Computed values

Task: estimate the HSE06 result for a neutral vacancy on the niobium sublattice (V_{Nb}) (site 1 of 2) in TiNb₄WC₄ [P1̄, #2] (30-site supercell).
Answer: density of states within about 0.4 eV of the Fermi energy 0.307 states/eV per atom